1. tetragonal InAgF2Cl2 (No. 99): LDA (VWN) density of states N(E) averaged over approximately EF ± 0.2 eV 0.185 states/eV per atom
2. Sr2SnNbO6 (P4/mmm): DFT-PBE density of states N(E) averaged over approximately EF ± 0.2 eV 0.413 states/eV per atom
3. TiOCl, 2D sheet: BLYP density of states N(E) averaged over approximately EF ± 0.2 eV 0.644 states/eV per atom
4. ZrTaCSi (R3m): DFT-PBEsol density of states N(E) averaged over approximately EF ± 0.2 eV 0.618 states/eV per atom, Fermi velocity averaged over the Fermi surface 4.190 10⁵ m/s
5. Zr3STe5 (P3m1), -2% biaxial strain in the (0001) plane: PBE+D3(BJ) density of states N(E) averaged over approximately EF ± 0.2 eV 0.350 states/eV per atom, total energy per atom referenced to zero strain 5.991 meV/atom, average of the two in-plane principal stresses (tension taken as positive) -1.915 GPa
6. L12 Pt3Zn (No. 221): WC+SOC density of states N(E) averaged over approximately EF ± 0.2 eV 0.899 states/eV per atom, Fermi velocity averaged over the Fermi surface 3.682 10⁵ m/s
7. trigonal B2NP (No. 164), at p = 1 GPa: rVV10 density of states N(E) averaged over approximately EF ± 0.2 eV 0.098 states/eV per atom
8. cubic CdAu2Sn (No. 216): DFT-PBE density of states N(E) averaged over approximately EF ± 0.2 eV 0.359 states/eV per atom, Fermi velocity averaged over the Fermi surface 11.53 10⁵ m/s
9. rhombohedral Cd3MgSe4 (No. 166): WC (remark: doubtful) density of states N(E) averaged over approximately EF ± 0.2 eV 0.142 states/eV per atom
10. rhombohedral MnVN2 (No. 166), uniaxially strained by -3% along [11-20]: DFT-PBE density of states N(E) averaged over approximately EF ± 0.2 eV 0.702 states/eV per atom, Fermi velocity averaged over the Fermi surface 3.550 10⁵ m/s, spin polarisation near the Fermi level 8.74 %, largest atomic spin magnetic moment 2.573 μB, total energy per atom referenced to zero strain 9.648 meV/atom, uniaxial tensile stress (negative in compression) -11.58 GPa
11. orthorhombic TiSi (No. 65), (001) plane strained biaxially by +4.5%: DFT-PBE density of states N(E) averaged over approximately EF ± 0.2 eV 0.675 states/eV per atom, total energy per atom referenced to zero strain 31.66 meV/atom, average of the two in-plane principal stresses (tension taken as positive) 6.973 GPa
12. CoPtSi2 (P4mm): DFT (r2SCAN) (remark: doubtful) density of states N(E) averaged over approximately EF ± 0.2 eV 0.449 states/eV per atom
13. tetragonal Fe5Co2PdNi2 (No. 123), uniaxially strained by +0.75% along [001]: DFT-PBE density of states N(E) averaged over approximately EF ± 0.2 eV 1.171 states/eV per atom, spin polarisation near the Fermi level -74.78 %, largest atomic spin magnetic moment 2.878 μB, uniaxial tensile stress (negative in compression) 0.666 GPa
14. tetragonal TiCo3 (No. 139): DFT-PBEsol density of states N(E) averaged over approximately EF ± 0.2 eV 1.267 states/eV per atom, Fermi velocity averaged over the Fermi surface 2.171 10⁵ m/s, spin polarisation near the Fermi level -67.79 %, largest atomic spin magnetic moment 1.190 μB
15. B2 WMo, uniaxially strained by -4.5% along [111]: LDA (VWN) density of states N(E) averaged over approximately EF ± 0.2 eV 0.527 states/eV per atom
16. Mo, uniaxially strained by +1.2% along [111]: DFT-PBEsol density of states N(E) averaged over approximately EF ± 0.2 eV 0.620 states/eV per atom, Fermi velocity averaged over the Fermi surface 8.014 10⁵ m/s, total energy per atom referenced to zero strain 2.053 meV/atom, uniaxial tensile stress (negative in compression) 3.361 GPa